Si4GeSn3 [Pmm2], +0.8% isotropic strain within the (010) plane | HSE06 (remark: doubtful) | theoretical smallest direct gap: 0.490 eV
Au2GeSiS4 [Fmm2], on the lattice of Ag2GeSiS4 | HSE06 | theoretical smallest direct gap: 1.917 eV